Simulation summary

r2SCAN (VASP, relaxed) gives B substituting for Ge in plane 1 at the interface of amorphous Ti$_{0.62}$(Si,Ge)0.38 on Si$_{0.5}$Ge$_{0.5}$ (site 3, with 3 Ti, 1 Ge and 2 Si neighbors, sample 3) a segregation energy from the bulk of 0.13 eV, a shift of the electron barrier of 0.0287 eV and a volume added by the dopant of -9.59 Å³.

r2SCAN (VASP, unrelaxed) predicts that an amorphous Ti$_{0.50}$(Si,Ge)0.50 contact to Si$_{0.5}$Ge$_{0.5}$ with Ge replaced by Se in the film (site 1 of wide sample 3, neighbors: 5 Ti, 1 Ge) has a segregation energy from the bulk of -2.95 eV and a shift of the electron barrier of -0.026 eV.

r2SCAN (VASP, relaxed, cutoff ev: 520, force limit: 0.015) predicts that substitutional C on Si site 1 (1 Ti and 4 Si neighbours) in plane 1 of the a-Ti$_{0.50}$Si$_{0.50}$/Si contact (wide sample 10) has a segregation energy from the bulk of -0.403 eV, a shift of the electron barrier of 0.0218 eV and a volume added by the dopant of -11.4 Å³.

r2SCAN (VASP, relaxed) predicts that Se for Si in the film (site 10, with 7 Ti and 2 Si as neighbours) at a contact of amorphous Ti0.50Si0.50 on Si, sample 21 has a segregation energy from the bulk of -1.42 eV, a shift of the electron barrier of 0.0244 eV and a volume added by the dopant of 6.42 Å³.

HSE06 with spin–orbit coupling gives the Sb impurity occupying Si site 1 in atomic plane 1 of an amorphous Ti$_{0.62}$(Si,Ge)0.38 contact to Si$_{0.5}$Ge$_{0.5}$ (sample 3, neighbouring atoms: 3 Ti, 2 Ge and 1 Si) a segregation energy from the bulk of -1.48 eV and a shift of the electron barrier of -0.0393 eV.

r2SCAN (VASP, relaxed) predicts that an amorphous Ti$_{0.33}$Si$_{0.67}$ contact on Si (sample 3) with B in place of the Si atom at site 12 in the film (adjacent to 4 Ti and 3 Si) has a segregation energy from the bulk of -1.92 eV, a shift of the electron barrier of -0.136 eV and a volume added by the dopant of 2.53 Å³.

PET-MAD (a learned potential, unrelaxed) predicts that the In dopant occupying void site 1, surrounded by 1 Ti, 4 Ge and 5 Si atoms, in the film of amorphous-Ti$_{0.50}$(Si,Ge)0.50-on-Si$_{0.5}$Ge$_{0.5}$ contact sample 14 has a segregation energy from the bulk of 6.30 eV.

r2SCAN (VASP, relaxed) predicts that Sb-doped a-Ti$_{0.50}$Si$_{0.50}$/Si contact sample 11 (dopant on Si site 1, layer 2, coordination: 1 Ti + 4 Si) has a segregation energy from the bulk of -0.59 eV, a shift of the electron barrier of -0.115 eV and a volume added by the dopant of 9.00 Å³.